DFT results

- isolated Mo_ad on Cu(111) with a 1/4 ML S adlayer: PBEsol (remark: the same calculation in r2SCAN+rVV10 missed its lab check on metal adatoms; the added element's arrangement is assumed) Ead, free-atom reference (negative for exothermic adsorption) -6.124 eV